According to r2SCAN meta-GGA, the (30-31) surface of LiHg3 (space group P63/mmc) has a work function of 3.97 eV.
At the r²SCAN+rVV10 level, RbInTe2 (space group I4/mcm) shows a volume of 35.9 Å³ per atom.